YNiGe2 in Cmcm, (100) surface, 8.1 Å film / HSE06 hybrid DFT / electron work function: 4.00 eV
KMg2Zn2Bi3 in R-3m / PET-OMat-S (machine-learned potential) / ΔHf: -0.16 eV atom⁻¹
Y6Au5Sn in Cmmm / vdW-DF2 / electronic density of states near the Fermi level (within about 0.4 eV): 0.810 states/eV per atom
CoMoP₂ in No. 194, (11-20)-oriented surface, 8.2-Å-thick slab / DFT (PBEsol) / surface formation energy: 2.56 J/m²
SrAl₂O₄ in No. 5 / GAM / B0: 80 GPa
TaSn₃Te₆Se₂ in No. 6 / r2SCAN+rVV10 / electronic density of states near the Fermi level (within about 0.4 eV): 0.374 states/eV per atom
Zr₃FeAl₃Si₂ in No. 189, Hf substitutional on Zr, dopant: Hf, 16.7% / r2SCAN meta-GGA / lattice parameter a: 6.590 Å / cell length c: 3.923 Å / mean dopant–neighbour distance over the 11 closest atoms: 2.913 Å / volume change per atom: -0.454 %
Ir₃PtAl₄ in No. 123 / optB88-vdW / electronic density of states near the Fermi level (within about 0.4 eV): 0.205 states/eV per atom
Zn2ZrF8 in C2/m / r2SCAN meta-GGA / volume: 12.7 A^3/atom
Au₈Ga₂Sb in No. 2 / HSE06 hybrid DFT / electronic density of states near the Fermi level (within about 0.4 eV): 0.243 states/eV per atom
MnZrS₃ in No. 11, (100)-oriented surface, 13.9-Å-thick slab / DFT-LDA / electronic density of states near the Fermi level (within about 0.2 eV): 0.424 states/eV per atom / spin polarization around the Fermi energy: 17.66 % / largest atomic spin magnetic moment: 4.241 μB
Pd₃CuGa₂ in No. 123, (110)-oriented surface, 8.8-Å-thick slab / r2SCAN meta-GGA / electron work function: 4.80 eV
SnNb₂MoS₈ in No. 156, neutral S vacancy (site 7 of 8), 36 atoms per supercell / HSE06 hybrid DFT / electronic density of states near the Fermi level (within about 0.4 eV): 0.207 states/eV per atom / spin polarization around the Fermi energy: -44.27 % / total spin moment ms of the cell: 7.642 μB / largest atomic spin magnetic moment: 0.605 μB
SrMnF₆ in No. 166, (11-20)-oriented surface, 3.6-Å-thick slab / HSE06 hybrid DFT / E_vac − E_CBM: 5.03 eV
Ti₃Ag₂ in No. 139, Pb substitutional on Ag, 1 of 18 replaced / r2SCAN+SOC (remark: doubtful: it includes the strain energy of another functional's geometry) / substitution energy E_sub: -0.05 eV
ScPt₃Ga₃ in No. 148 / r2SCAN+rVV10 / volume: 16.4 A^3/atom
CaPtAuAl₂ in No. 129 / r2SCAN meta-GGA / lattice parameter a: 4.317 Å / cell length c: 10.42 Å / density: 8.312 g/cm3 / mean nearest-neighbour (NN) spacing: 2.666 Å / minimum interatomic distance: 2.461 Å
GdLuO₃ in No. 62, (001)-oriented surface, 8.4-Å-thick slab / PBEsol+SOC / net magnetization: 1.39 μ_B/atom
TiTa₂NbC₄ in No. 119, (100)-oriented surface, 6.6-Å-thick slab / HSE12s / electron work function: 3.35 eV
Zr₄PtCu in No. 123, Co substitutional on Pt, 1 of 4 replaced / r2SCAN meta-GGA / lattice parameter a: 3.278 Å / cell length c: 10.93 Å / mean dopant–neighbour distance over the 8 closest atoms: 2.849 Å / volume change per atom: -0.761 %
InGaSeTe, I substitutional on Se in a sheet, 1 of 9 replaced / r2SCAN meta-GGA / lattice parameter a: 4.125 Å / thickness d from the bottommost to the topmost atom: 5.208 Å / mean dopant–neighbour distance over the 3 closest atoms: 2.956 Å / areal strain based on area per atom: 3.000 %
A15 Mo₃Sn, La substitutional on Mo, dopant: La, 8.33% / SOGGA11 / electronic density of states near the Fermi level (within about 0.4 eV): 0.621 states/eV per atom
Zr₃CoSi₃ in No. 12, Ta substitutional on Zr (7-fold site), 1 of 18 replaced / MACE-MPA-0 (machine-learned potential) / substitution energy E_sub: 1.02 eV
TaNi₆In in No. 123, neutral Ni vacancy (next to 8 Ni and 4 Ta), 32 atoms per supercell / DFT (PBEsol) (remark: doubtful: the average over energy may be far from the value at the Fermi level itself, and can even change the other way) / electronic density of states near the Fermi level (within about 0.4 eV): 0.445 states/eV per atom